1. alpha-Al2O3 in R-3c, interstitial iron, charge +3, spin 1/2, about Ci symmetry, nucleus: O with 1 Fe at 1.89 Å and 4 Al at 1.90 to 2.14 Å, 1.89 Å from the atom with the most spin, mean of 2 alike: HSE06 (remark: the sign means little, as η is near 1) quadrupole coupling eQVzz/h of ¹⁷O -3.07 MHz, field-gradient asymmetry η 0.92
2. monoclinic HfO2 in P2_1/c, carbon incorporated on the oxygen sublattice neighboring interstitial fluorine, charge 0, spin 1/2, on the O site with 3 Hf at a mean 2.08 Å, about C1 symmetry, nucleus: O with 1 C at 1.44 Å and 3 Hf at 2.11 to 2.21 Å, 1.44 Å from the atom with the most spin: r2SCAN on HSE06 geometries (remark: a lower, rearranged state exists) quadrupole coupling eQVzz/h of ¹⁷O -6.46 MHz, net spin on the atom (in its Voronoi cell) 0.106 electrons
3. alpha-quartz SiO2, magnesium incorporated on the silicon sublattice neighboring nitrogen incorporated on the oxygen sublattice, charge -1, spin 1, about C1 symmetry, nucleus: O with 2 Si at 1.60 to 1.62 Å, 2.69 Å from the atom with the most spin: r2SCAN on HSE06 geometries quadrupole coupling eQVzz/h of ¹⁷O -4.90 MHz, net spin on the atom (in its Voronoi cell) 0.038 electrons